## Al15 As1 Be1 Hf7 O40 (P1)
r2SCAN0 results
computed VBM–CBM gap: 7.09 eV

## (101)-oriented B4 Nb2 Ti1 surface (Immm)
r²SCAN results
vacuum work function: 4.10 eV

## Li2GaBS4 (Pc)
a calculation of effective masses (r2SCAN on HSE06's structure, without spin-orbit coupling) results
splitting between the top two valence bands at the VBM: 0.14 eV

## As1 N3 Th3 (R-3), neutral N vacancy, N-rich limit
r²SCAN results
formation energy: 2.65 eV

## Ba1 Hg1 Te2 (I4/mcm)
r2SCAN+rVV10 results
enthalpy of formation: -1.12 eV per atom

## B16 Cu16 Pd1 S16 Se15 (P1)
r2SCANh results
net spin moment: 0.00 μB per atom

## Ag16 Ge8 Mg7 Pb1 Se32 (P-4)
HSE results
computed E_g^SOC: 1.17 eV
calculated density: 5.11 g/cc
formation energy with respect to competing phases: 4 meV atom⁻¹

## BiSbSiO6 (P312), (10-11) surface
r²SCAN results
surface energy: 0.96 J/m2

## Cs1 Sc6 Se3 Te6 (P-31m)
r2SCAN+rVV10 results
calculated density: 4.46 g/cc
formation energy with respect to competing phases: 70 meV atom⁻¹
cohesive energy of the solid: 4.66 eV per atom
density of states at the Fermi level: 0.28 per eV per atom

## As16 Cd12 Mg5 Sr7 (Cm)
r²SCAN results
calculated density: 5.39 g/cc
formation energy with respect to competing phases: 18 meV atom⁻¹
cohesive energy of the solid: 2.81 eV per atom

## Ge23 Mo1 N32 (R-3m)
r2SCANh results
atomic volume: 9.9 Å^3/atom

## (201)-oriented Ba1 Pt1 Si1 surface (P2_13)
r²SCAN results
vacuum work function: 3.10 eV

## (11-23)-oriented Ag6 Ba2 Cd8 Pt3 surface (R-3m)
r²SCAN results
surface energy: 0.80 J/m2

## Hg4Hf5N4 (R-3m)
r²SCAN results
enthalpy of formation: -1.15 eV per atom

## Cl4 I2 La1 Y1 (Amm2)
HSE results
enthalpy of formation: -2.21 eV per atom

## Al1 S6 Sm3 (Cmc2_1), substitutional P impurity at the S site
r2SCAN, against HSE06's band edges results
remark: 4f levels left out
donor transition level below the conduction band minimum: 2.02 eV
distance of the deepest charge transition level from the closer band edge: 1.03 eV
dopant acceptor ionization energy E_A − E_V: 1.03 eV

## Ge1 O6 Pa2 (P-1)
r²SCAN results
atomic volume: 14.2 Å^3/atom

## (111)-oriented Ca1 O2 surface (C2/c)
r2SCAN+rVV10 results
surface energy: 0.88 J/m2

## Ag2ZnSnS4 (I-4)
r2SCAN+rVV10 results
enthalpy of formation: -0.48 eV per atom

## tetragonal CsN3 (I4/mcm), (112) surface
r²SCAN results
surface energy: 0.15 J/m2

## As4 K4 Si1 Ti1 (I222), gap: HSE06, wavelength: 589, thickness: 500
r2SCAN with independent particles and HSE06's gap results
difference in optical absorption threshold between polarizations: 0.62 eV
absorption coefficient at 589 nm: 9.95 per μm
theoretical maximum solar cell efficiency for a film 500 nm thick: 22.1 %
ε_∞ (IPA): 6.27

## Fe1 Mo20 Si42 (P2)
r²SCAN results
enthalpy of formation: -0.41 eV per atom

## rutile MgF2 (P42/mnm)
TDDFT on the F centre (PBE0, in an embedded cluster) results
TDDFT mean energy of the F-centre absorption band: 5.09 eV
lowest F-center absorption energy (TDDFT): 4.96 eV
F-center band splitting (TDDFT): 0.27 eV

## O3 Se1 Zn1 (Pnma)
HSE results
computed minimum direct energy gap: 5.36 eV
computed E_g^SOC: 5.14 eV
calculated density: 5.51 g/cc
formation energy with respect to competing phases: 71 meV atom⁻¹
measured: O3 Se1 Zn1 (α): density = 3.94 g/cm³

## Ca2 Ga2 La1 O8 Y1 (P2_1/m)
HSEsol results
computed VBM–CBM gap: 5.07 eV

## Pb12O17 (P2/m)
r²SCAN results
computed VBM–CBM gap: 0.94 eV

## Sr11Pb4Ti10O35 (I4), (001) surface
r²SCAN results
surface energy: 0.48 J/m2

## (31-5)-oriented O7 Pt2 Sc2 surface (C2/c)
r²SCAN results
remark: may be polar
surface energy: 1.58 J/m2

## Sc2Ga4O9 (P63/mcm), (11-22) surface
r²SCAN results
surface energy: 1.28 J/m2

## Nb1 Pd1 Ta10 (P4/mmm)
GGA-PBEsol results
elastic shear modulus: 71 GPa
Young modulus: 192 GPa

## Be27 Po1 S26 (F-43m)
r²SCAN results
atomic volume: 14.8 Å^3/atom

## CsCu2VTe4 (Pma2)
r²SCAN results
net spin moment: 0.00 μB per atom